{"compound": "nitrided SiO2 on Si0.75Ge0.25(110) strained to Si", "system": "model's 2 Si atoms bonded to two Si, one Ge and one O in the Si0.75Ge0.25 in a stack", "method": "PBEsol on HSE06 geometries", "remark": "atoms' shifts narrowly missed their lab check; one small model of the interface; the frozen core made Si's shifts 12% too large in test molecules", "mean initial-state Si 2p binding energy shift relative to the average in the Si₀.₇₅Ge₀.₂₅ interior [eV]": 0.11, "lowest initial-state contribution to the silicon 2p chemical shift from the mean peak position inside the Si₀.₇₅Ge₀.₂₅ [eV]": 0.09, "maximum initial-state Si 2p binding energy with the mean line inside the Si₀.₇₅Ge₀.₂₅ taken as zero [eV]": 0.12}
{"compound": "reaction Al(acac)(CH3)* → Al(acac)* + CH3* on Rh(211)", "system": "acac: acetylacetonate", "method": "RPBE//rev-vdW-DF2", "activation energy from the adsorbed reactant [eV]": 0.08}
{"compound": "the gas-phase ion-pair formation e⁻ + Hf(OEt)2 → Hf(OEt)⁺ + OEt⁻ + e⁻", "method": "CCSD(T)//ωB97X-D3(BJ)", "remark": "not checked against measurements; spin-contaminated", "thermochemical threshold at 0 K [eV]": 9.68}
{"compound": "gaseous Ru(OMe)2", "system": "name: dimethoxoruthenium", "method": "PBE0-D3(BJ)//ωB97X-D3(BJ)", "remark": "not checked against measurements; a ground state's spin is unsure", "adiabatic ionization energy [eV]": 7.76}
{"compound": "amorphous InGaZnO4", "system": "Ga atom (bonded to 4 O; 2.71 Å from the defect) at interstitial H (charge -1; as H on metal; nearest metals In at 1.8 Å, In at 2.0 Å, Ga at 2.7 Å, Zn at 2.7 Å and Zn at 3.0 Å)", "method": "r²SCAN", "remark": "not checked against measurements; a learned potential made the glass; usually not the lowest form at this charge; includes a lasting rearrangement of the glass; without the cell's charged background, about 0.2 eV higher per unit of positive charge; with the core hole its sign may differ", "Ga 1s XPS binding energy shift (initial-state approximation) referenced to the mean of all Ga sites in the defect-free film [eV]": -0.32, "initial-state Ga 1s core-level binding energy shift relative to the same atom in the defect-free structure [eV]": -0.01}
{"compound": "amorphous In-Ga-Zn oxide (In:Ga:Zn = 3:1:1)", "system": "O atom (bonded to 4 In and 1 Ga; to 3 In and 1 Ga without the defect; 2.93 Å from the defect) at interstitial H (charge -1; as H on metal; nearest metals In at 1.8 Å, Ga at 1.8 Å, In at 3.1 Å, Ga at 3.1 Å and In at 3.4 Å)", "method": "LAK on r2SCAN geometries", "remark": "such values missed their lab check; a learned potential made the glass; usually not the lowest form at this charge", "¹⁷O C_Q [MHz]": 0.76}
{"compound": "gaseous MoO2(OEt)⁺", "system": "singlet, cation of: ethoxodioxomolybdenum", "method": "ωB97X-D3(BJ)", "length of the shortest bond between central Mo and ligand O [Å]": 1.649, "maximum centre-to-ligand Mo–O distance [Å]": 1.781, "O-Mo-O bond angle (min.) [°]": 106, "θ_max(O–Mo–O) [°]": 110}
{"compound": "the reaction Al(CH3)Br* → Al(CH3)* + Br* on Al-terminated γ-TiAl(110)", "method": "RPBE//rev-vdW-DF2", "remark": "this method puts whole depositions too far uphill", "reaction energy at infinite separation of the adsorbed species [eV]": 0.05}
{"compound": "SiH3OCH(CH2N(CH3)2)(CH3) adsorbed on Ni(111)", "method": "detailed balance with unit sticking on rev-vdW-DF2", "remark": "this method missed its lab check on binding energies", "log₁₀ of the desorption rate coefficient in s⁻¹ at 200 °C": 8.3, "log₁₀ of the desorption rate coefficient in s⁻¹ at 300 °C": 9.8, "log₁₀ of the desorption rate coefficient in s⁻¹ at 400 °C": 10.7}
{"compound": "Cu", "space_group": "Fm-3m, No. 225", "system": "impurity-diffusion jump of one manganese atom into a neighboring copper vacancy, jump vector (0, 0.5, 0.5) in fractional coordinates, jump length 2.53 Å", "method": "r²SCAN", "remark": "not checked against measurements", "energy barrier Eb [eV]": 0.55}
{"compound": "wurtzite-structure AlN with 6.25% anion-site occupancy by oxygen and 2.08% charge-compensating metal-site vacancies", "system": "(0001) film at +3% biaxial strain, Al47N45O3 cell, single domain", "method": "r²SCAN", "remark": "not checked against measurements", "piezoelectric constant e33 [C m⁻²]": 2.08, "piezoelectric constant e31 [C m⁻²]": -0.52, "piezoelectric constant e15 [C m⁻²]": -0.12, "e31,f [C m⁻²]": -1.28}
{"compound": "surface reaction SiHOH_ads → OH_ads + SiH_ads on tetragonal WSi₂(112), Si termination", "method": "harmonic transition-state theory on r2SCAN+rVV10//rev-vdW-DF2", "remark": "the same calculation in rev-vdW-DF2 missed its lab check on barriers; a lower minimum than the products' lies just after the saddle", "log10 of the backward rate constant in site⁻¹ s⁻¹ at 300 °C and unit coverages": 5.4}